{"formula": "HfO2:Ti (Pca2₁, Ti on 6.25% of cation sites)", "case": "(111) film at +2% biaxial strain, one quasi-random Hf30Ti2O64 cell, uniform polarization reversal through the tetragonal structure", "xc": "r2SCAN+rVV10", "remark": "not checked against measurements; the tetragonal structure is distorted", "polarization switching barrier [meV per formula unit]": 64.2, "energy of the switched state relative to the initial state, with the dopant sites unchanged [meV per formula unit]": 6.4, "spontaneous polarisation along c, taken as half the switched charge [μC/cm2]": 47.0, "out-of-plane P_s [μC/cm2]": 26.8}
{"formula": "bare (100) face of TiN", "case": "reaction HfCl4 → HfCl3* + Cl* at a full inhibitor layer of 3-hexyne (bound by hexyne → C6H9* + ½ H2; 2.8 per nm²), less one molecule per cell,, 1.78 nm² cell, gas at 10 Pa", "xc": "transition-state theory on optB88-vdW//r2SCAN+rVV10", "remark": "not checked against measurements; its electronic state is in doubt; with estimated vibrations", "k_B T² d ln k/dT for the reaction from the adsorbed state at 250 °C [eV]": 0.91, "log10 of the forward rate constant from the adsorbed state (s⁻¹) at 250 °C": 4.4, "log10 of the backward rate constant (s⁻¹) at 250 °C": 11.8, "log10 of the forward turnover frequency in s⁻¹ at 250 °C, neglecting the reverse reaction": 3.9}
{"formula": "zinc-doped Hf0.5Zr0.5O2 in the polar Pca2_1 phase, Zn on 6.25% of cation sites with compensating V_O on 3.12% of O sites", "case": "stress-free, one quasi-random Hf15Zr15Zn2O62 cell, uniform polarization reversal with oxygen crossing the cation planes, through Pbcm", "xc": "LDA", "remark": "the same calculation in r2SCAN+rVV10 missed its lab check; real films switch at far lower fields", "homogeneous-switching coercive field from the path's steepest slope, forward [MV/cm]": 21.7, "intrinsic coercive field for backward switching, from the steepest slope of the energy path [MV/cm]": 14.6}
{"formula": "clean (010) face of orthorhombic NiSi (Pnma, shortest axis b)", "case": "Cl atom (bonded to Ta, and to Ni of the surface; Cl-Ta 2.39 Å, Cl-surface Ni 2.26 Å) of intact adsorbed TaCl5, coverage 0.89 per nm²", "xc": "PBEsol ΔSCF on r2SCAN+rVV10 geometries", "remark": "not checked against measurements; the thin slab distorts; the surface is metastable, as it has a lower form; at best metastable, as a reacted form is lower", "Cl 2p3/2 binding energy shift relative to Cl bonded to Ta in gas-phase TaCl5 (2.27 Å from its heavy neighbor), with the adsorbate-free surface's work function added [eV]": -2.34}
{"formula": "amorphous In2O3", "xc": "HISS", "remark": "a learned potential made the glass; larger cells give narrower gaps", "calculated E_g including tail states [eV]": 2.92}
{"formula": "InGaZnO4 (amorphous, quench rate = 3 K/ps)", "case": "Ga atom (with a share of the trapped electrons; neighbours O at 1.90, 1.91 and 1.93 Å; nearest metal Zn at 2.38 Å; 2.76 Å from the defect) at interstitial H (charge -1; as a hydroxyl; nearest metals Zn at 2.5 Å, Ga at 2.7 Å, Ga at 2.8 Å, Zn at 2.8 Å and In at 2.9 Å)", "xc": "r2SCAN", "remark": "not checked against measurements; a learned potential made the glass; metals trap two of the electrons, and in HSE06 such forms are almost never as stable as charge +1; without the cell's charged background, about 0.2 eV higher per unit of positive charge; with the core hole its sign may differ", "initial-state ΔBE(Ga 1s) vs. the Ga mean in the defect-free film [eV]": -0.15, "initial-state chemical shift of the Ga 1s XPS binding energy from the same atom's defect-free value [eV]": 0.18}
{"formula": "gas-phase protolysis Ru(EtCp)(dmpd) + CH3OH → Ru(CH3O)(dmpd) + EtCpH", "case": "EtCpH: 1-ethylcyclopentadiene, dmpd: 2,4-dimethylpentadienyl", "xc": "transition-state theory with Eckart tunneling on ωB97M-V//ωB97X-D3(BJ)", "remark": "this method missed its lab check on rates", "log10 of the bimolecular rate constant in cm³/(molecule·s) at 100 °C (high-pressure limit)": -38.8, "log10 of the bimolecular rate constant in cm³/(molecule·s) at 200 °C (high-pressure limit)": -33.7, "log10 of the bimolecular rate constant in cm³/(molecule·s) at 300 °C (high-pressure limit)": -30.3, "log10 of the bimolecular rate constant in cm³/(molecule·s) at 400 °C (high-pressure limit)": -28.0}
{"formula": "Ru", "sg": "P6_3/mmc, #194", "case": "Ca substituting for Ru at the unstable stacking fault for 1/3[1-100] slip on (0001)", "xc": "r2SCAN", "remark": "not checked against measurements; the reference site may not be converged", "segregation energy at the site closest to the fault plane (negative = bound) [eV]": -1.138, "Δγ per 1% of sites (dilute random solution estimate) [mJ/m²]": -58.0}
{"formula": "amorphous phase of HfO2", "case": "one Ne atom, at one cell's bottleneck, in a ring of 4 Hf and 4 O atoms, centred 1.37 Å from the nearest atom of the undisturbed glass, closest contact Ne to O 2.12 Å", "xc": "r2SCAN on r2SCAN+rVV10 geometries", "remark": "not checked against measurements; a learned potential made the glass; bonds of the glass change", "gas permeation barrier, taken as the maximum insertion energy along the easiest path through the glass with respect to the free gas [eV]": 3.83, "percolation barrier for diffusion through the glass, measured from the deepest site [eV]": 3.00}
{"formula": "C at the Σ19 (116)[1-10] symmetric tilt grain boundary in bcc Mo", "case": "one solute atom per 0.61 nm²", "xc": "PBEsol", "remark": "the same calculation in r2SCAN missed its lab check", "E_seg,min (from a bulk Mo interstitial site, negative if bound) [eV]": -2.54}
{"formula": "diamond-cubic Ge", "sg": "Fd-3m, #227", "case": "Ga(Ge), in its lowest form at each charge", "xc": "r2SCAN", "V_rel (q = -1, E_F = VBM) [Å³]": 0.4, "relaxation volume for q = -1, E_F at the CBM [Å³]": -7.0, "linear strain dependence of the formation energy under in-plane biaxial tension on (001), defect charge -1, Fermi level pinned at the valence band edge [meV/%]": -2, "linear coefficient of E_f(ε) for uniaxial stress in the [110] direction, ε > 0 in tension, charge state -1, ε_F at the VBM [meV/%]": -1}
{"formula": "OSG (SiCOH) with one methyl group per Si atom (modeled as Si22C22O33H66)", "case": "reaction Si-CH3 + H2 → Si-H + CH4 of one molecule with one Si-CH3 bond, at one 1.85 Å bond picked for a low transition state, with the attacked Si bonded to 2 O and 2 C, and the leaving C to 3 H and 1 Si at angles of 111°, 111° and 113° to the bond", "xc": "r2SCAN on r2SCAN+rVV10 geometries", "remark": "barely checked against measurements; the glass is a bond-switching model; other bonds change too; probably about 0.2 eV too low, to judge by coupled cluster on molecules", "energy of the transition state with respect to the separated reactants (free molecule and glass) [eV]": 2.90, "transition-state energy above the molecule's lowest state beside the bond [eV]": 2.91}